Computed values

* C on O's site with added F near the interface of amorphous Al2O3 on amorphous InGaZnO4, 6.3 Å into the amorphous InGaZnO4 from interface 2: HISS (remark: one site in one model; includes a wider rearrangement of the stack; an unsure charge correction; not checked against measurements) passivation energy with respect to molecular F2 for EF at midgap of amorphous InGaZnO4 (exothermic < 0) -4.85 eV, reaction energy for passivating the defect with HF and liberating 1/2 H2, Fermi level at the middle of the amorphous InGaZnO4 band gap (exothermic negative) -1.81 eV
* defect complex of an oxygen vacancy and an added fluorine atom near the a-HfO2/a-In2O3 heterointerface, 6.5 Å into the a-In2O3 from interface 1: HISS (remark: one site in one model; a lower structure may be missing; not checked against measurements) passivation energy with respect to molecular F2 for EF at midgap of amorphous In2O3 (exothermic < 0) -3.58 eV, reaction energy for passivating the defect with HF and liberating 1/2 H2, Fermi level at the middle of the amorphous In2O3 band gap (exothermic negative) -0.54 eV